Q: What does r²SCAN+rVV10 give for substitutional Ta at the Mo site in a freestanding 2H-MoS₂ monolayer under a tensile biaxial strain of 2% (remark: not checked against measurements)?
A: The E_form (neutral) relative to body-centered cubic Ta and Mo is -0.68 eV.

Q: What does DFT-HSE06 give for vanadium on W's site beside C on S's site in free-standing monolayer 2H-WS2 (remark: a hybrid suits the metal reservoir poorly; not checked against measurements)?
A: The formation energy when neutral (from bcc V, graphite, bcc W and α-S) is 3.72 eV.

Q: What does rev-vdW-DF2 give for silver atom replacing tungsten in a free-standing 2H-WSe₂ monolayer (remark: a lower bound, as the guest's own compounds aren't counted; not checked against measurements)?
A: The E_form of the neutral defect, W-rich, Ag reference: fcc bulk is 5.26 eV and the E_form of the neutral defect, Se-rich, Ag reference: fcc bulk is 3.78 eV.